## gas-phase oxidative addition of SiH2Cl2 to IrH(CO)3 to form IrH2(SiHCl2)(CO)3
collision theory for hard spheres 5 Å across results
remark: not checked against measurements; no saddle was found, and the real rate may be far lower; may be far slower at low pressure
upper bound on log10(k∞/cm³ molecule⁻¹ s⁻¹) at 100 °C: -9.6
upper bound on log10(k∞/cm³ molecule⁻¹ s⁻¹) at 200 °C: -9.5
upper bound on log10(k∞/cm³ molecule⁻¹ s⁻¹) at 300 °C: -9.5
upper bound on log10(k∞/cm³ molecule⁻¹ s⁻¹) at 400 °C: -9.5

## gas-phase formation of NbClF4 and TiCl3F from NbF5 and TiCl4 via ligand exchange
collision-limit rate theory on PW6B95-D3(BJ)//ωB97X-D3(BJ) results
remark: not checked against measurements; no saddle was found, and the real rate may be far lower; one step's saddle wasn't found in DFT
upper bound on log10(k∞/cm³ molecule⁻¹ s⁻¹) at 100 °C: -9.8
upper bound on log10(k∞/cm³ molecule⁻¹ s⁻¹) at 200 °C: -9.7
upper bound on log10(k∞/cm³ molecule⁻¹ s⁻¹) at 300 °C: -9.6
upper bound on log10(k∞/cm³ molecule⁻¹ s⁻¹) at 400 °C: -9.6

## insertion reaction MoOCl4 + SiH2 → MoO(SiH2Cl)Cl3 in the gas phase
collision theory for hard spheres 5 Å across results
remark: not checked against measurements; no saddle was found, and the real rate may be far lower; may be far slower at low pressure
upper bound on log10(k∞/cm³ molecule⁻¹ s⁻¹) at 100 °C: -9.4
upper bound on log10(k∞/cm³ molecule⁻¹ s⁻¹) at 200 °C: -9.3
upper bound on log10(k∞/cm³ molecule⁻¹ s⁻¹) at 300 °C: -9.3
upper bound on log10(k∞/cm³ molecule⁻¹ s⁻¹) at 400 °C: -9.2

## the gas-phase protolysis ZnCl2 + CH3OH → Zn(CH3O)Cl + HCl
collision-limit rate theory on r2SCAN-D4//ωB97X-D3(BJ) results
remark: the same calculation in ωB97M-V missed its lab check on rates; no saddle was found, and the real rate may be far lower
upper bound on log10(k∞/cm³ molecule⁻¹ s⁻¹) at 100 °C: -21.8
upper bound on log10(k∞/cm³ molecule⁻¹ s⁻¹) at 200 °C: -19.1
upper bound on log10(k∞/cm³ molecule⁻¹ s⁻¹) at 300 °C: -17.3
upper bound on log10(k∞/cm³ molecule⁻¹ s⁻¹) at 400 °C: -16.1

## insertion reaction ScCl3 + SiH2 → Sc(SiH2Cl)Cl2 in the gas phase
collision theory for hard spheres 5 Å across results
remark: not checked against measurements; no saddle was found, and the real rate may be far lower; may be far slower at low pressure
upper bound on log10(k∞/cm³ molecule⁻¹ s⁻¹) at 100 °C: -9.4
upper bound on log10(k∞/cm³ molecule⁻¹ s⁻¹) at 200 °C: -9.3
upper bound on log10(k∞/cm³ molecule⁻¹ s⁻¹) at 300 °C: -9.3
upper bound on log10(k∞/cm³ molecule⁻¹ s⁻¹) at 400 °C: -9.2

## gas-phase formation of NbCl4I and AlClI2 from NbCl5 and AlI3 via ligand exchange
collision-limit rate theory on r2SCAN-D4//ωB97X-D3(BJ) results
remark: not checked against measurements; no saddle was found, and the real rate may be far lower
upper bound on log10(k∞/cm³ molecule⁻¹ s⁻¹) at 100 °C: -9.8
upper bound on log10(k∞/cm³ molecule⁻¹ s⁻¹) at 200 °C: -9.7
upper bound on log10(k∞/cm³ molecule⁻¹ s⁻¹) at 300 °C: -9.7
upper bound on log10(k∞/cm³ molecule⁻¹ s⁻¹) at 400 °C: -9.7

## the gas-phase oxidative addition Ru(cymene) + SiH4 → RuH(cymene)(SiH3), cymene: p-cymene
collision theory for hard spheres 5 Å across results
remark: not checked against measurements; no saddle was found, and the real rate may be far lower; needs a change of spin, so may be far slower; may be far slower at low pressure
upper limit of log10 of the reaction rate constant in cm³ per molecule per second (S = 1 pathway, 100 °C, P → ∞): -9.4
upper limit of log10 of the reaction rate constant in cm³ per molecule per second (S = 1 pathway, 200 °C, P → ∞): -9.3
upper limit of log10 of the reaction rate constant in cm³ per molecule per second (S = 1 pathway, 300 °C, P → ∞): -9.3
upper limit of log10 of the reaction rate constant in cm³ per molecule per second (S = 1 pathway, 400 °C, P → ∞): -9.3

## gas-phase formation of NbHF4 and BH2F from NbF5 and BH3 via ligand exchange
collision-limit rate theory on ωB97M-V//ωB97X-D3(BJ) results
remark: not checked against measurements; no saddle was found, and the real rate may be far lower
upper bound on log10(k∞/cm³ molecule⁻¹ s⁻¹) at 100 °C: -9.6
upper bound on log10(k∞/cm³ molecule⁻¹ s⁻¹) at 200 °C: -9.4
upper bound on log10(k∞/cm³ molecule⁻¹ s⁻¹) at 300 °C: -9.3
upper bound on log10(k∞/cm³ molecule⁻¹ s⁻¹) at 400 °C: -9.2

## gas-phase formation of ZrF3I and AlFI2 from ZrF4 and AlI3 via ligand exchange
collision-limit rate theory on r2SCAN-D4//ωB97X-D3(BJ) results
remark: not checked against measurements; no saddle was found, and the real rate may be far lower; the pair may be trapped as a complex
upper bound on log10(k∞/cm³ molecule⁻¹ s⁻¹) at 100 °C: -9.8
upper bound on log10(k∞/cm³ molecule⁻¹ s⁻¹) at 200 °C: -9.7
upper bound on log10(k∞/cm³ molecule⁻¹ s⁻¹) at 300 °C: -9.6
upper bound on log10(k∞/cm³ molecule⁻¹ s⁻¹) at 400 °C: -9.6

## gas-phase ligand exchange Al(CH3CH(CH3)O)(CH3)2 + BH3 → AlH(CH3CH(CH3)O)(CH3) + BH2CH3
collision theory for hard spheres 5 Å across results
remark: not checked against measurements; no saddle was found, and the real rate may be far lower; the pair may be trapped as a complex
upper bound on log10(k∞/cm³ molecule⁻¹ s⁻¹) at 100 °C: -9.2
upper bound on log10(k∞/cm³ molecule⁻¹ s⁻¹) at 200 °C: -9.2
upper bound on log10(k∞/cm³ molecule⁻¹ s⁻¹) at 300 °C: -9.1
upper bound on log10(k∞/cm³ molecule⁻¹ s⁻¹) at 400 °C: -9.1

## gas-phase formation of Rh(C2H5)(CO)2 and Zn(CH2CHCH2)(C2H5) from Rh(CH2CHCH2)(CO)2 and Zn(C2H5)2 via ligand exchange
collision-limit rate theory on CCSD(T)//ωB97X-D3(BJ) results
remark: not checked against measurements; no saddle was found, and the real rate may be far lower; one step's saddle wasn't found in DFT
upper bound on log10(k∞/cm³ molecule⁻¹ s⁻¹) at 100 °C: -22.1
upper bound on log10(k∞/cm³ molecule⁻¹ s⁻¹) at 200 °C: -19.2
upper bound on log10(k∞/cm³ molecule⁻¹ s⁻¹) at 300 °C: -17.4
upper bound on log10(k∞/cm³ molecule⁻¹ s⁻¹) at 400 °C: -16.1

## the gas-phase ligand exchange Ni(CH2CHCH2)Cp + AlCl3 → NiCpCl + Al(CH2CHCH2)Cl2
collision-limit rate theory on CCSD(T)//ωB97X-D3(BJ) results
remark: not checked against measurements; no saddle was found, and the real rate may be far lower; a large T1 diagnostic; needs a change of spin, so may be far slower
upper limit of log10 of the reaction rate constant in cm³ per molecule per second (S = 1 pathway, 100 °C, P → ∞): -25.0
upper limit of log10 of the reaction rate constant in cm³ per molecule per second (S = 1 pathway, 200 °C, P → ∞): -21.4
upper limit of log10 of the reaction rate constant in cm³ per molecule per second (S = 1 pathway, 300 °C, P → ∞): -19.0
upper limit of log10 of the reaction rate constant in cm³ per molecule per second (S = 1 pathway, 400 °C, P → ∞): -17.4

## the gas-phase ligand exchange CoCl2 + BH3 → CoHCl + BH2Cl
collision-limit rate theory on ωB97M-V//ωB97X-D3(BJ) results
remark: not checked against measurements; no saddle was found, and the real rate may be far lower
upper bound on log10(k∞/cm³ molecule⁻¹ s⁻¹) at 100 °C: -16.3
upper bound on log10(k∞/cm³ molecule⁻¹ s⁻¹) at 200 °C: -14.5
upper bound on log10(k∞/cm³ molecule⁻¹ s⁻¹) at 300 °C: -13.3
upper bound on log10(k∞/cm³ molecule⁻¹ s⁻¹) at 400 °C: -12.5

## gas-phase oxidative addition Ir(C2H4)Cp + H2 → IrH2(C2H4)Cp
collision theory for hard spheres 5 Å across results
remark: not checked against measurements; no saddle was found, and the real rate may be far lower; may be far slower at low pressure
upper bound on log10(k∞/cm³ molecule⁻¹ s⁻¹) at 100 °C: -8.8
upper bound on log10(k∞/cm³ molecule⁻¹ s⁻¹) at 200 °C: -8.8
upper bound on log10(k∞/cm³ molecule⁻¹ s⁻¹) at 300 °C: -8.7
upper bound on log10(k∞/cm³ molecule⁻¹ s⁻¹) at 400 °C: -8.7

## the gas-phase ligand exchange CuI + SiH3N(CH3)2 → Cu(N(CH3)2) + SiH3I
collision-limit rate theory on CCSD(T)//ωB97X-D3(BJ) results
remark: not checked against measurements; no saddle was found, and the real rate may be far lower; the pair may be trapped as a complex
upper bound on log10(k∞/cm³ molecule⁻¹ s⁻¹) at 100 °C: -30.9
upper bound on log10(k∞/cm³ molecule⁻¹ s⁻¹) at 200 °C: -26.2
upper bound on log10(k∞/cm³ molecule⁻¹ s⁻¹) at 300 °C: -23.2
upper bound on log10(k∞/cm³ molecule⁻¹ s⁻¹) at 400 °C: -21.1

## the gas-phase protolysis AlF3 + CH3OH → Al(CH3O)F2 + HF
collision-limit rate theory on ωB97M-V//ωB97X-D3(BJ) results
remark: this method missed its lab check on rates; no saddle was found, and the real rate may be far lower; the pair may be trapped as a complex
upper bound on log10(k∞/cm³ molecule⁻¹ s⁻¹) at 100 °C: -14.8
upper bound on log10(k∞/cm³ molecule⁻¹ s⁻¹) at 200 °C: -13.6
upper bound on log10(k∞/cm³ molecule⁻¹ s⁻¹) at 300 °C: -12.8
upper bound on log10(k∞/cm³ molecule⁻¹ s⁻¹) at 400 °C: -12.2